Calculated properties

* Li2TaSbO6 (R-3, #148): DFT-PBE volume 11 Å³ per atom